{"formula": "CoAu5Zn6", "sg": "C2/m", "xc": "DFT-r2SCAN", "average volume per atom [Å³/atom]": 15.1}
{"formula": "SrMg2V2O8", "sg": "I41cd", "xc": "r²SCAN + SOC", "r2SCAN-calculated gap including spin-orbit effects [eV]": 3.99}
{"formula": "Cs2SbHCl6", "sg": "Cm", "xc": "r²SCAN+rVV10", "computed minimum direct band gap with spin-orbit coupling [eV]": 3.57}
{"formula": "MnPdTeO6", "sg": "P-31c", "xc": "r²SCAN+U", "shear modulus [GPa]": 63.1, "E-modulus [GPa]": 163, "Poisson ratio": 0.29, "density ρ [g/cm3]": 6.09, "inverse volume compressibility [GPa]": 119, "universal anisotropy index A^U": 0.70}
{"formula": "Ba2RhPtIn6", "sg": "Immm", "xc": "DFT-r2SCAN", "ρλ along the worst axis [×10⁻¹⁶ Ω m²]": 37.4}
{"formula": "CoSn4", "sg": "Ccce", "xc": "DFT-r2SCAN", "free-carrier plasma frequency [eV]": 3.80, "Fermi velocity v_F (rms) [×10⁵ m/s]": 5.78, "interconnect figure of merit ρλ [×10⁻¹⁶ Ω m²]": 21.2, "ω_p,min [eV]": 3.57, "ħω_p (max) [eV]": 3.98, "resistivity × MFP along the best axis [×10⁻¹⁶ Ω m²]": 19.7}
{"formula": "C14H11ClO2", "sg": "P-1", "xc": "r²SCAN+rVV10", "closest H–O contact distance [angstrom]": 1.00, "closest C–H contact distance [angstrom]": 1.08, "closest C–O contact distance [angstrom]": 1.25, "C–C nearest-neighbor distance [angstrom]": 1.38, "closest C–Cl contact distance [angstrom]": 1.73}
{"formula": "ScMn6AlGe5", "sg": "P-6m2", "xc": "DFT-r2SCAN", "free-carrier plasma frequency [eV]": 1.66, "Fermi velocity v_F (rms) [×10⁵ m/s]": 1.92, "interconnect figure of merit ρλ [×10⁻¹⁶ Ω m²]": 35.7, "ω_p,min [eV]": 1.35, "ħω_p (max) [eV]": 1.80, "resistivity × MFP along the best axis [×10⁻¹⁶ Ω m²]": 29.8}
{"formula": "Sc4MgAg3", "sg": "Pmmm", "xc": "DFT-r2SCAN", "free-carrier plasma frequency [eV]": 3.76, "Fermi velocity v_F (rms) [×10⁵ m/s]": 3.67, "interconnect figure of merit ρλ [×10⁻¹⁶ Ω m²]": 13.9, "ω_p,min [eV]": 3.46, "ħω_p (max) [eV]": 4.26, "resistivity × MFP along the best axis [×10⁻¹⁶ Ω m²]": 11.8}
{"formula": "HfCuZn", "sg": "Immm", "xc": "DFT-r2SCAN", "ρλ along the worst axis [×10⁻¹⁶ Ω m²]": 14.6}
{"formula": "Cs2PuO2Cl4", "sg": "C2/m", "xc": "r²SCAN+U", "local magnetic moment on Pu [μ_B]": 1.64, "local magnetic moment on O [μ_B]": -0.11}
{"formula": "Mg2Au3Al5", "sg": "Cmc21", "xc": "DFT-r2SCAN", "ρλ along the worst axis [×10⁻¹⁶ Ω m²]": 44.6}
{"formula": "K2SrFeO4", "sg": "I-4", "xc": "r²SCAN+U", "mean K Bader volume [Å3]": 19.3, "mean Sr Bader volume [Å3]": 18.5, "mean Fe Bader volume [Å3]": 10.0, "mean O Bader volume [Å3]": 17.7}
{"formula": "ZnAsF5", "sg": "C2/c", "xc": "r²SCAN shifted to the HSE06 gap", "direct absorption edge (α = 1 μm⁻¹) [eV]": 6.56, "computed E_onset − E_g [eV]": 0.03, "direct absorption edge (α = 10 μm⁻¹) [eV]": 6.64, "direct absorption coefficient at 589 nm [per μm]": 0.00, "maximum theoretical PV efficiency for a 0.5-micrometer-thick absorber (direct absorption only) [%]": 0.0}
{"formula": "Cu3GeS4", "sg": "I-42m", "xc": "DFT-r2SCAN", "position of the reflectivity dip [nm]": 460, "reflectance at the dip [%]": 18}
{"formula": "TiCoNiSi", "sg": "F-43m", "xc": "DFT-r2SCAN", "avg. Bader charge (Ti) [e]": 1.39, "avg. Bader charge (Co) [e]": -0.55, "avg. Bader charge (Ni) [e]": -0.60, "avg. Bader charge (Si) [e]": -0.24}